1. BaZrO$_{3}$(100) slab in #140, 11.9 Å film: r2SCAN meta-GGA electron affinity 2.1 eV
2. 3R-NbSe$_{2}$ in #160, 2D form, 3 layers: DFT-LDA cleavage energy 0.3 J/m²
3. TiGeSi(001) slab in #15, 8.7 Å film: GGA-PBE density of states within about 0.2 eV of the Fermi level 0.767 states/eV per atom
4. orthorhombic As, 2D form, 3 layers: rSCAN work function 4.3 eV; vs experiment: As (R-3m): work function = 3.75 eV (photoelectric)